1. HfO2/SiO2/Si(110), Si dangling bond (backed by three Si, a centre of the Pb family) near the interface, 0.8 Å into the Si from interface 4, the lower (110) face of Si against SiO2, total charge 0, reaction: Si• + H2 → Si-H + H: hybrid DFT (HSE06) (remark: one path at one site in one model; the released atom ends up bonded, not free; this method missed its lab check) IS energy referenced to the separated reactants, neutral dangling bond and gas-phase H2 0.31 eV, apparent reaction barrier measured from the isolated neutral dangling bond and gaseous H2 0.93 eV, energy change from the isolated neutral dangling bond and gaseous H2 to the final state 0.27 eV